Al7BN8 [Cm], Mo on B's site, an ordered alloy | DD-RSH-CAM | distance from the Mo atom to its nearest neighbour, N (charge 0): 2.09 Å | displacement of the Mo atom from the lattice site (charge 0): 0.27 Å | distance from the Mo atom to its nearest neighbour, N (charge -1): 2.15 Å | displacement of the Mo atom from the lattice site (charge -1): 0.26 Å | distance from the Mo atom to its nearest neighbour, N (charge -3): 2.15 Å | displacement of the Mo atom from the lattice site (charge -3): 0.24 Å
YAl₃N₄ [Cm], Mo interstitial, chemically ordered alloy | DFT-r2SCAN (remark: the guest may have taken a host atom's site; this charge state isn't settled) | distance from the Mo atom to its nearest neighbour, N (charge +5): 1.85 Å
zincblende boron nitride, substitutional Mo impurity at the B site | DFT-HSE06 | distance from the Mo atom to its nearest neighbour, N (charge -1): 1.87 Å | displacement of the Mo atom from the lattice site (charge -1): 0.15 Å